{"formula": "GeSeS", "sg": "P21/c, #14", "xc": "r2SCAN+D4", "shear modulus [GPa]": 10, "Young's modulus [GPa]": 24}
{"formula": "WP3", "sg": "Pnma", "case": "(201) surface", "xc": "r2SCAN", "work function [eV]": 5.17}